r2SCAN + T-matrix and Boltzmann transport gives a Sn dopant on a Sb site in GaSb (charge state -1, free-carrier scattering neglected, defect concentration 1 × 10²⁰ cm⁻³) (remark: this method missed its lab check on dopants that give free carriers; the defect's scattering is probably a little low) a mode-averaged phonon-defect scattering rate at 0.5 THz with only the interatomic force constants (IFCs) perturbed of 0.0057 ns⁻¹, a mode-averaged phonon-defect scattering rate at 1 THz with only the interatomic force constants (IFCs) perturbed of 0.16 ns⁻¹, a mode-averaged phonon-defect scattering rate at 1.5 THz with only the interatomic force constants (IFCs) perturbed of 6.9 ns⁻¹, a mode-averaged phonon-defect scattering rate at 2 THz with only the interatomic force constants (IFCs) perturbed of 11 ns⁻¹ and a mode-averaged phonon-defect scattering rate at 3 THz with only the interatomic force constants (IFCs) perturbed of 0.25 ns⁻¹.

HSE06 (partly with r2SCAN force constants) + T-matrix and Boltzmann transport gives a Co dopant on a Ga site in ZnInGaO<sub>4</sub> [R3m] (ordered configuration, charge state 0, spin S = 2/2, n<sub>def</sub> = 1 × 10²⁰ cm⁻³) (remark: the same calculation in r2SCAN missed its lab check; leaves out scattering by the defect's spin or reorientation; the real, disordered material conducts heat much less well) a mode-averaged phonon-defect scattering rate at 1.5 THz with only the interatomic force constants (IFCs) perturbed of 0.096 ns⁻¹.

PBEsol (partly with r2SCAN force constants) + T-matrix and Boltzmann transport predicts that Ni on Al's site in wurtzite AlN [P63mc] (charge -2, 1 unpaired electron, no free-carrier scattering, 1e20 defects/cm³) (remark: the same calculation in r2SCAN missed its lab check on dopants that give free carriers; the defect's scattering is probably a little low; leaves out scattering by the defect's spin or reorientation; sensitive to a small gap between the defect's levels) has a mode-averaged phonon-defect scattering rate at 2 THz with only the interatomic force constants (IFCs) perturbed of 0.84 ns⁻¹, a mode-averaged phonon-defect scattering rate at 3 THz with only the interatomic force constants (IFCs) perturbed of 7.1 ns⁻¹, a mode-averaged phonon-defect scattering rate at 4 THz with only the interatomic force constants (IFCs) perturbed of 200 ns⁻¹, a mode-averaged phonon-defect scattering rate at 6 THz with only the interatomic force constants (IFCs) perturbed of 130 ns⁻¹, a mode-averaged phonon-defect scattering rate at 8 THz with only the interatomic force constants (IFCs) perturbed of 130 ns⁻¹ and a mode-averaged phonon-defect scattering rate at 12 THz with only the interatomic force constants (IFCs) perturbed of 120 ns⁻¹.

r2SCAN + T-matrix and Boltzmann transport gives N in an interstitial position in 3C-SiC (defect charge +1, spin moment 2 μ<sub>B</sub>, concentration 1·10²⁰ cm⁻³, neglecting scattering by free electrons and holes) (remark: this method missed its lab check on dopants that give free carriers; the defect's scattering is probably a little low; leaves out scattering by the defect's spin or reorientation) a mode-averaged phonon-defect scattering rate at 2 THz with only the interatomic force constants (IFCs) perturbed of 0.18 ns⁻¹, a mode-averaged phonon-defect scattering rate at 3 THz with only the interatomic force constants (IFCs) perturbed of 1.1 ns⁻¹, a mode-averaged phonon-defect scattering rate at 4 THz with only the interatomic force constants (IFCs) perturbed of 4.7 ns⁻¹, a mode-averaged phonon-defect scattering rate at 6 THz with only the interatomic force constants (IFCs) perturbed of 58 ns⁻¹, a mode-averaged phonon-defect scattering rate at 8 THz with only the interatomic force constants (IFCs) perturbed of 96 ns⁻¹ and a mode-averaged phonon-defect scattering rate at 12 THz with only the interatomic force constants (IFCs) perturbed of 43 ns⁻¹.

PBEsol (partly with r2SCAN force constants) + T-matrix and Boltzmann transport gives a Pd dopant on a Ga site in monoclinic Ga<sub>2</sub>O<sub>3</sub> (octahedral Ga position, defect charge +1, N<sub>defect</sub> = 1 x 10^20 cm^-3, carrier scattering of phonons omitted) (remark: the same calculation in r2SCAN missed its lab check on dopants that give free carriers; the defect's scattering is probably a little low; the longest shear waves are probably too slow) a mode-averaged phonon-defect scattering rate at 1 THz with only the interatomic force constants (IFCs) perturbed of 0.17 ns⁻¹.